MgAl2O4 spinel in Fd-3m, vanadium (V, which isn't a vacancy) on Al's site / r²SCAN with HSE06 band edges (remark: this method missed its lab check on levels) / zero phonon line (electron capture at charge +1): 4.11 eV / relaxation energy (electron capture at charge +1): 1.13 eV / mean phonon energy (electron capture at charge +1): 88 meV / lower bound on the Huang Rhys factor (electron capture at charge +1): 12.8 / classical barrier to nonradiative capture (electron capture at charge +1): 1.98 eV / emission width at 300 K (electron capture at charge +1): 0.77 eV
2H-MoSe2 in P63/mmc, Ir on Mo's site / hybrid DFT (HSE06) (remark: a lower state may be missing) / zero phonon line (electron capture at charge +1): 0.87 eV / relaxation energy (electron capture at charge +1): 0.08 eV / emission peak if radiative (electron capture at charge +1): 0.80 eV / emission width at 300 K (electron capture at charge +1): 0.15 eV
C-type Sc2O3, palladium dopant on a scandium site (Pd_Sc), Wyckoff 8a site, 6-fold coordinated by O, mean neighbour distance 2.12 Å / hybrid DFT (HSE06) / zero phonon line (electron capture at charge 0): 3.02 eV / relaxation energy (electron capture at charge 0): 1.43 eV / mean phonon energy (electron capture at charge 0): 70 meV / lower bound on the Huang Rhys factor (electron capture at charge 0): 20.5 / classical barrier to nonradiative capture (electron capture at charge 0): 0.44 eV / emission peak if radiative (electron capture at charge 0): 1.59 eV
cubic CdTe, bismuth dopant on a tellurium site (Bi_Te) / DD-RSH-CAM (remark: this method missed its lab check on levels) / zero phonon line (electron capture at charge 0): 1.18 eV / relaxation energy (electron capture at charge 0): 0.34 eV / mean phonon energy (electron capture at charge 0): 15 meV / lower bound on the Huang Rhys factor (electron capture at charge 0): 22.6 / classical barrier to nonradiative capture (electron capture at charge 0): 0.52 eV / emission peak if radiative (electron capture at charge 0): 0.84 eV
ordered Ga0.125Al0.875N in No. 8, erbium dopant on an aluminum site (Er_Al), ordered compound, not a random alloy, Wyckoff site 2a, 4 × N at d_avg = 1.90 Å / r²SCAN with HSE06 band edges + a polaron self-interaction correction / zero phonon line (electron capture at charge +1): 4.81 eV / relaxation energy (electron capture at charge +1): 0.59 eV / mean phonon energy (electron capture at charge +1): 69 meV / lower bound on the Huang Rhys factor (electron capture at charge +1): 8.4 / classical barrier to nonradiative capture (electron capture at charge +1): 7.63 eV / emission width at 300 K (electron capture at charge +1): 0.51 eV
ordered Ga0.5Al0.5Sb in No. 115, tantalum interstitial (Ta_i), atomically ordered alloy / DD-RSH-CAM (remark: a lower state may be missing; this method missed its lab check on levels) / zero phonon line (electron capture at charge +2): 0.66 eV / relaxation energy (electron capture at charge +2): 0.10 eV / mean phonon energy (electron capture at charge +2): 21 meV / lower bound on the Huang Rhys factor (electron capture at charge +2): 4.7 / classical barrier to nonradiative capture (electron capture at charge +2): 0.77 eV / emission peak if radiative (electron capture at charge +2): 0.56 eV
c-BP, platinum interstitial (Pt_i) / r²SCAN with HSE06 band edges (remark: a lower state may be missing) / zero phonon line (electron capture at charge +1): 1.43 eV
Si2CN4 in No. 41, zinc dopant on a silicon site (Zn_Si) / r²SCAN with HSE06 band edges + a polaron self-interaction correction / zero phonon line (electron capture at charge -1): 3.36 eV / relaxation energy (electron capture at charge -1): 0.70 eV / mean phonon energy (electron capture at charge -1): 98 meV / lower bound on the Huang Rhys factor (electron capture at charge -1): 7.1 / classical barrier to nonradiative capture (electron capture at charge -1): 2.53 eV / emission width at 300 K (electron capture at charge -1): 0.63 eV
ordered ZnSe0.25S0.75 in No. 215, titanium dopant on a zinc site (Ti_Zn), atomically ordered alloy / r²SCAN with HSE06 band edges (remark: this method missed its lab check on levels) / zero phonon line (hole capture at charge 0): 1.80 eV / relaxation energy (hole capture at charge 0): 0.37 eV / mean phonon energy (hole capture at charge 0): 34 meV / lower bound on the Huang Rhys factor (hole capture at charge 0): 11.0 / classical barrier to nonradiative capture (hole capture at charge 0): 1.39 eV / emission width at 300 K (hole capture at charge 0): 0.35 eV
ordered In0.25Al0.75P in No. 215, palladium dopant on an indium site (Pd_In), atomically ordered alloy / hybrid DFT (HSE06) / zero phonon line (electron capture at charge 0): 1.33 eV / relaxation energy (electron capture at charge 0): 0.21 eV / mean phonon energy (electron capture at charge 0): 36 meV / lower bound on the Huang Rhys factor (electron capture at charge 0): 5.7 / classical barrier to nonradiative capture (electron capture at charge 0): 1.53 eV / emission peak if radiative (electron capture at charge 0): 1.12 eV
luzonite-type Ga0.75Al0.25As, vanadium dopant on a gallium site, atomically ordered alloy / hybrid DFT (HSE06) (remark: this method missed its lab check on levels) / zero phonon line (hole capture at charge -1): 1.33 eV / relaxation energy (hole capture at charge -1): 0.17 eV / mean phonon energy (hole capture at charge -1): 25 meV / lower bound on the Huang Rhys factor (hole capture at charge -1): 6.8 / classical barrier to nonradiative capture (hole capture at charge -1): 1.99 eV / emission peak if radiative (hole capture at charge -1): 1.16 eV
c-BAs, palladium dopant on a boron site (Pd_B) / r²SCAN with HSE06 band edges / zero phonon line (electron capture at charge +1): 1.20 eV
cubic La2O3 in Ia-3, interstitial Ar / DD-RSH-CAM (remark: the carriers may be the host's own; a lower state may be missing; a charge may not be stable; the guest may have taken a host atom's site; this method missed its lab check on levels) / zero phonon line (electron capture at charge +1): 4.91 eV / relaxation energy (electron capture at charge +1): 2.29 eV / emission peak if radiative (electron capture at charge +1): 2.61 eV / emission width at 300 K (electron capture at charge +1): 0.86 eV
ordered Hf0.5Zr0.5O2 in No. 65, copper dopant on a hafnium site (Cu_Hf) / hybrid DFT (HSE06) (remark: this method missed its lab check on levels) / zero phonon line (hole capture at charge -3): 3.77 eV / relaxation energy (hole capture at charge -3): 1.08 eV / mean phonon energy (hole capture at charge -3): 70 meV / lower bound on the Huang Rhys factor (hole capture at charge -3): 15.4 / classical barrier to nonradiative capture (hole capture at charge -3): 1.69 eV / emission peak if radiative (hole capture at charge -3): 2.70 eV
Pb2ZrTiO6 in No. 160, rhenium dopant on a titanium site (Re_Ti) / r²SCAN with HSE06 band edges (remark: a charge may not be stable) / zero phonon line (hole capture at charge +1): 2.01 eV / relaxation energy (hole capture at charge +1): 0.81 eV / mean phonon energy (hole capture at charge +1): 82 meV / classical barrier to nonradiative capture (hole capture at charge +1): 0.44 eV / emission width at 300 K (hole capture at charge +1): 0.63 eV
Ge4SeS3 in P-1, interstitial Ru, an ordered alloy / hybrid DFT (HSE06) (remark: a lower state may be missing; a charge may not be stable; this method missed its lab check on levels) / zero phonon line (hole capture at charge 0): 0.86 eV
tetragonal BaTiO3 in No. 99, platinum dopant on a barium site (Pt_Ba) / hybrid DFT (HSE06) (remark: the perfect host is probably unstable at 0 K) / zero phonon line (electron capture at charge +1): 2.04 eV / relaxation energy (electron capture at charge +1): 1.12 eV / mean phonon energy (electron capture at charge +1): 69 meV / lower bound on the Huang Rhys factor (electron capture at charge +1): 16.2 / classical barrier to nonradiative capture (electron capture at charge +1): 0.19 eV / emission peak if radiative (electron capture at charge +1): 0.92 eV
monoclinic As2Se3 in No. 14, iridium dopant on an arsenic site (Ir_As), 4e position, CN = 3 (Se), average neighbour distance 2.43 Å / r²SCAN+rVV10 with HSE06 band edges (remark: a lower state may be missing) / zero phonon line (hole capture at charge -2): 1.27 eV
alpha-TeO2 in No. 92, palladium interstitial (Pd_i) / DD-RSH-CAM (remark: a lower state may be missing; this method missed its lab check on levels) / zero phonon line (hole capture at charge 0): 2.86 eV / relaxation energy (hole capture at charge 0): 1.57 eV / mean phonon energy (hole capture at charge 0): 37 meV / lower bound on the Huang Rhys factor (hole capture at charge 0): 42.8 / classical barrier to nonradiative capture (hole capture at charge 0): 0.27 eV / emission peak if radiative (hole capture at charge 0): 1.29 eV
Bi3SbTe6 in R-3m, interstitial Ta, an ordered alloy / hybrid DFT (HSE06) (remark: a charge may not be stable; a lower state may be missing; this method missed its lab check on levels) / zero phonon line (hole capture at charge +2): 0.43 eV / relaxation energy (hole capture at charge +2): 0.16 eV / mean phonon energy (hole capture at charge +2): 11 meV / lower bound on the Huang Rhys factor (hole capture at charge +2): 14.0 / classical barrier to nonradiative capture (hole capture at charge +2): 0.12 eV / emission peak if radiative (hole capture at charge +2): 0.27 eV
ordered Mg0.5Zn0.5O in No. 26, tungsten dopant on a magnesium site (W_Mg), atomically ordered alloy / r²SCAN with HSE06 band edges (remark: an unsure finite-size correction) / zero phonon line (electron capture at charge +3): 1.98 eV / relaxation energy (electron capture at charge +3): 0.99 eV / mean phonon energy (electron capture at charge +3): 62 meV / lower bound on the Huang Rhys factor (electron capture at charge +3): 15.9 / classical barrier to nonradiative capture (electron capture at charge +3): 0.25 eV / emission width at 300 K (electron capture at charge +3): 0.64 eV
ordered In0.5Al0.5P in No. 115, tungsten dopant on an aluminum site (W_Al) / r²SCAN with HSE06 band edges / zero phonon line (hole capture at charge 0): 1.33 eV / relaxation energy (hole capture at charge 0): 0.09 eV / emission width at 300 K (hole capture at charge 0): 0.16 eV
YAl3N4 in Cm, Nb on Al's site, an ordered alloy, on the 2a site with 4 N neighbours at a mean 1.95 Å / DD-RSH-CAM / zero phonon line (hole capture at charge +1): 2.85 eV / relaxation energy (hole capture at charge +1): 0.85 eV / mean phonon energy (hole capture at charge +1): 78 meV / lower bound on the Huang Rhys factor (hole capture at charge +1): 11.0 / classical barrier to nonradiative capture (hole capture at charge +1): 1.17 eV / emission peak if radiative (hole capture at charge +1): 2.00 eV
WO3 in No. 14, manganese dopant on a tungsten site (Mn_W) / r²SCAN with HSE06 band edges (remark: this method missed its lab check on levels) / zero phonon line (electron capture at charge -1): 1.80 eV / relaxation energy (electron capture at charge -1): 1.08 eV / mean phonon energy (electron capture at charge -1): 75 meV / lower bound on the Huang Rhys factor (electron capture at charge -1): 14.3 / classical barrier to nonradiative capture (electron capture at charge -1): 0.12 eV / emission width at 300 K (electron capture at charge -1): 0.71 eV